When HgSnSeTe (space group P3m1) is calculated with DFT (LDA) (remark: doubtful: it includes the strain energy of another functional's geometry), the formation energy is -0.11 eV/atom.

When FeScF6 (space group R-3) is calculated with DFT (LDA) (remark: doubtful: it includes the strain energy of another functional's geometry), the formation energy is -3.18 eV/atom.

When cubic intermetallic CoMn$_7$ (space group Fm$\bar{3}$m, #225) is calculated with HSE12, the density of states within about 0.2 eV of the Fermi level is 0.431 states/eV per atom, the spin polarisation near the Fermi level is -38.82 % and the largest spin moment on one atom is 4.452 μB.

When monoclinic intermetallic FeCo$_3$Pd$_2$ (space group P2/m, #10) is calculated with DFT-PBEsol, the lowest optical phonon at the zone centre (negative if imaginary) is 77.28 cm⁻¹.

We ran TASK on CdHg3S2Te2 (space group Amm2) and found that its calculated band gap is 0.33 eV.

We ran PET-OMat-S (machine-learned potential) on orthorhombic intermetallic Rh$_2$CuIn$_3$ (space group Cmmm, #65) and found that its formation energy is -0.23 eV/atom.

When tetragonal intermetallic PdAu$_2$Zn (space group I$\bar{4}$m2, #119) (fixed NiAu$_2$Zn cell) is calculated with DFT-r2SCAN, the mean distance to the nearest neighbour is 2.735 Å and the mean distance from the Pd site to its 12 nearest neighbours is 2.752 Å.

When rhombohedral strontium calcium bismuth oxide SrCaBi$_2$O$_6$ (space group R3, #146) ((10$\bar{1}$0) biaxial strain, ε$_∥$ = -2.25%, ε$_⊥$ = 0) is calculated with DFT-PBEsol, the calculated band gap is 2.07 eV.

When monoclinic Mg$_2$ZnC$_3$N$_6$ (space group C2/m, #12) is calculated with GLLB-SC, the electron effective mass is 1.10 m_e.

When monoclinic InAl$_3$Sb$_2$As$_2$ (space group Cm, #8) ((010) biaxial strain, ε$_∥$ = +1.6%, ε$_⊥$ = 0) is calculated with r2SCANh, the calculated smallest direct gap is 0.611 eV.

We ran HISS+SOC on hexagonal scandium zirconium nitride ScZrN (space group P$\bar{6}$m2, #187) and found that its calculated band gap is 0.00 eV.

We ran PET-OMat-S (machine-learned potential) on triclinic Ba$_2$Sb$_3$AsBi$_2$ (space group P1, #1) and found that its transverse speed of sound in a polycrystal is 1.155 km/s and its elastic Debye temperature is 116.2 K.

When rhombohedral KBrCl$_2$ (space group R$\bar{3}$m, #166) is calculated with DFT-HSE06, the calculated band gap is 3.78 eV.

When MgSe (phase not stated) is measured, the refractive index is 2.48 (at 589 nm). When MgSe (rock salt, Fm-3m) is measured, the electronic permittivity is 5.9. When tetragonal magnesium selenide (space group P4$_2$/mnm, #136) is calculated with DFT-r2SCAN, the mean electronic relative permittivity is 4.071, the long-wavelength refractive index (mean over directions) is 2.018 and the birefringence (extraordinary less ordinary index) is -0.003.

When cubic intermetallic MnRu$_2$Bi (space group Fm$\bar{3}$m, #225) (fixed MnRu$_2$Sb cell) is calculated with HISS, the calculated band gap is 0.00 eV.

When BePbSb2 (space group I-42d) (+2% biaxial strain in the (100) plane) is calculated with DFT-HSE06, the volume is 29.6 Å³/atom.